Computed values

diamond-cubic Ge, interstitial Zn, at the measured lattice, charge +1, spin 1/2, about Td symmetry, nucleus: Ge with 4 Ge at 2.45 to 2.51 Å and 1 Zn at 2.87 Å, 2.87 Å from the atom with the most spin, mean of 6 alike by HSE (remark: probably depends on the cell's size; the isotropic part lacks core polarization) => ⁷³Ge Fermi contact hyperfine interaction -12.4 MHz, anisotropic ⁷³Ge hyperfine coupling constant b (A∥ = a + 2b) -0.17 MHz
α-quartz GeO2 (P3121, #152), Hf substituting for Ge, charge +1, spin 1/2, about C1 symmetry, nucleus: Ge with 4 O at 1.72 to 1.74 Å, 4.33 Å from the atom with the most spin by DD-PBE0 on HSE06 geometries (remark: the isotropic part lacks core polarization) => ⁷³Ge Fermi contact hyperfine interaction 1.07 MHz, anisotropic ⁷³Ge hyperfine coupling constant b (A∥ = a + 2b) -0.03 MHz
zincblende Si0.5Ge0.5, Co substituting for Si, an ordered alloy, charge -1, spin 1, about Cs symmetry, nucleus: Ge with 3 Si at 2.39 to 2.41 Å and 1 Co at 2.41 Å, 2.41 Å from the atom with the most spin by DD-PBE0 on HSE06 geometries (remark: rough, as it's sensitive to the k-mesh; the isotropic part lacks core polarization) => ⁷³Ge Fermi contact hyperfine interaction 10.6 MHz, anisotropic ⁷³Ge hyperfine coupling constant b (A∥ = a + 2b) 2.94 MHz
2H-AlN, complex formed by Ge substituting for Al and Zr substituting for Al, charge +1, spin 1/2, about Cs symmetry, nucleus: Ge with 4 N at 1.85 to 1.89 Å, part of the defect, 3.35 Å from the atom with the most spin by HSE (remark: this charge is never the stable one; the isotropic part lacks core polarization) => ⁷³Ge Fermi contact hyperfine interaction -42.6 MHz, anisotropic ⁷³Ge hyperfine coupling constant b (A∥ = a + 2b) -1.11 MHz